{"formula": "Al2Co3NiPt4", "sg": "Amm2, No. 38", "xc": "PBEsol", "remark": "doubtful: the cell and its end members may not have kept one structure", "excess enthalpy over a mechanical mixture of Cmmm Pt4NiAl5 and Cmmm Pt4NiCo5 [meV/atom]": -49.47}